Calculated properties

- Al(CH3CH(CH2)CH3)3 adsorbed on Al/Ni-terminated NiAl(110) precovered with 2.4 Me-amd per nm², 1.64 nm² cell, Me-amd: N,N'-dimethylacetamidinate: rev-vdW-DF2 (remark: it may split as it lands) longest Al-C bond length in the adsorbate 1.99 Å, max. C-C bond length (adsorbate) 1.54 Å